Compound  System  Method  Remark  pre-reaction adsorption energy, negative for a bound state [eV]  Product energy with respect to the separated reactants [eV]
Si(100)-(2×1) with mixed OH/H termination, one OH and one H on every dimer, all OH on a common side of the row  etch step (*Si)2(*SiH)Si(OH) + H2O(g) → (*Si)(*SiH)Si(OH)2 + *SiH (H2O breaking the Si-Si back bond), 1.18 nm² cell  ωB97M-V//r2SCAN+rVV10  not checked against measurements  -0.63  -0.63